DFT results

r2SCAN+rVV10 run on α-cristobalite SiO2(101) with 4.9 single silanols per nm², band of the Mo-S stretch of SH bonded to Mo (mixed with the Mo-Cl stretch of Cl bonded to Mo; one mode per cell) at the reacting site after the step O-MoCl4* + H2S → O-MoCl3(SH)* + HCl (earlier: MoCl5 binds at O-H and loses Cl as HCl), 1.6 nm² cell (remark: such values missed their lab check in r2SCAN+rVV10; the product may have lower forms) finished: band position (harmonic approximation) = 430 1/cm, harmonic wavenumber after deuteration (H → D) = 431 1/cm